DFT results

We ran r2SCAN meta-GGA on intermetallic BaMgPd$_{2}$Ga$_{2}$ (P$\bar{3}$m1, no. 164) and found that its modulus of elasticity in shear is 28.1 GPa, its E-modulus is 73.3 GPa, its transverse contraction ratio is 0.31, its density is 6.50 g cm⁻³, its bulk modulus is 61.8 GPa and its elastic anisotropy index Aᵁ is 1.3.